{"compound": "cubic BaF2", "space_group": "#225", "system": "-1% biaxial strain in the (001) plane", "method": "PBEsol", "energy relative to the unstrained cell [meV/atom]": 1.545, "mean in-plane stress, positive in tension [GPa]": -0.999}
{"compound": "trigonal CaMn2Bi2", "space_group": "#164", "method": "r²SCAN", "remark": "not the ground state; without LO-TO splitting", "highest zone-center phonon [cm-1]": 178}
{"compound": "NaRb2TlCl6", "space_group": "R-3", "method": "HSE06", "volume [Å³/atom]": 30.0}
{"compound": "CsCdTlF4", "space_group": "I4mm", "method": "GW (G0W0 from PBEsol)", "calculated smallest direct gap [eV]": 6.616}
{"compound": "monoclinic CoCu5", "space_group": "#12", "method": "r²SCAN", "lattice constant a [Å]": 4.400, "lattice constant b [Å]": 7.570, "lattice constant c [Å]": 4.407, "density [g/cm³]": 9.058, "mean distance to the nearest neighbour [Å]": 2.522, "mean distance from Co to its 12 nearest neighbours [Å]": 2.535}
{"compound": "trigonal BaSrAl3GaO8", "space_group": "#143", "method": "r²SCAN+D4", "mean electronic relative permittivity": 3.004, "long-wavelength refractive index (mean over directions)": 1.733, "birefringence (extraordinary less ordinary index)": -0.035}
{"compound": "BeZn2SeTe2", "space_group": "P63mc", "system": "on the lattice of BeZn2STe2", "method": "r²SCAN", "mean distance to the nearest neighbour [Å]": 2.408, "mean distance from the Se site to its first shell of neighbours [Å]": 2.211}
{"compound": "hexagonal Y2LaSi6", "space_group": "#191", "method": "OFR2", "remark": "doubtful", "density of states within about 0.2 eV of the Fermi level [states/eV per atom]": 0.522}
{"compound": "tetragonal LaAgMgAl4", "space_group": "#123", "system": "on the lattice of LaAgMgIn4", "method": "PBEsol", "density of states within about 0.2 eV of the Fermi level [states/eV per atom]": 0.479}
{"compound": "triclinic ZnIn3PTe4", "space_group": "#1", "method": "r²SCAN", "volume [Å³/atom]": 32.2}
{"compound": "L12 Pt3Ag", "space_group": "#221", "system": "+2% uniaxial strain along [110]", "method": "HSE06", "density of states within about 0.2 eV of the Fermi level [states/eV per atom]": 0.641, "mean Fermi velocity [10⁵ m/s]": 5.444, "energy relative to the unstrained cell [meV/atom]": 2.617, "uniaxial stress, positive in tension [GPa]": 2.502}
{"compound": "YGa2AlN4", "space_group": "Pm", "method": "SevenNet-l3i5 (machine-learned potential)", "volume [Å³/atom]": 13.0}
{"compound": "rhombohedral ScSI", "space_group": "#166", "method": "r²SCAN+D3(BJ)", "remark": "without LO-TO splitting", "highest zone-center phonon [cm-1]": 317}
{"compound": "antiperovskite Mn4N", "space_group": "Pm-3m", "system": "at 3 GPa", "method": "mBEEF", "calculated band gap [eV]": 0.00}
{"compound": "MoAl4", "space_group": "I4/m", "method": "MACE-MPA-0 (machine-learned potential)", "formation energy [eV/atom]": -0.27}
{"compound": "Ta7Mo", "space_group": "Cmmm", "system": "-2.4% biaxial strain in the (010) plane", "method": "PBEsol", "volume [Å³/atom]": 17.0}
{"compound": "rhombohedral Ga2Al2BAs5", "space_group": "#160", "system": "+0.5% biaxial strain in the (10-10) plane", "method": "GFN1-xTB (tight binding)", "energy relative to the unstrained cell [meV/atom]": 0.410, "mean in-plane stress, positive in tension [GPa]": 0.625}
{"compound": "orthorhombic CGeSi6", "space_group": "#38", "method": "r²SCAN", "formation energy [eV/atom]": 0.22}
{"compound": "Ti4MoWC4", "space_group": "Pm", "method": "HSE06", "density of states within about 0.4 eV of the Fermi level [states/eV per atom]": 0.196, "highest zone-centre vibration of the computed cell [cm⁻¹]": 735.3}
{"compound": "PdCoO2 delafossite", "system": "+0.75% uniaxial strain along [1-100]", "method": "r²SCAN", "density of states within about 0.2 eV of the Fermi level [states/eV per atom]": 0.123, "energy relative to the unstrained cell [meV/atom]": 0.458, "uniaxial stress, positive in tension [GPa]": 1.988}
{"compound": "cubic LuAl", "space_group": "#221", "system": "+1.6% uniaxial strain along [001]", "method": "optB86b-vdW", "volume [Å³/atom]": 21.2}
{"compound": "hexagonal Pd5In", "space_group": "#187", "system": "on the lattice of Ag5In", "method": "r²SCAN", "resistivity from phonons at 300 K (in the basal plane) [μΩ cm]": 48.77, "resistivity from phonons at 300 K (along c) [μΩ cm]": 76.01, "electron-phonon coupling constant λ": 0.926, "electrons' mean free path at 300 K [nm]": 3.190}
{"compound": "tetragonal RbAg2H2F", "space_group": "#139", "system": "on the lattice of RbK2H2F", "method": "DD-RSH-CAM", "calculated band gap [eV]": 3.45}
{"compound": "HfZr3Mo6Cr2", "space_group": "R3m", "method": "PBEsol", "longitudinal speed of sound in a polycrystal [km/s]": 5.555, "transverse speed of sound in a polycrystal [km/s]": 2.597, "elastic Debye temperature [K]": 339.0}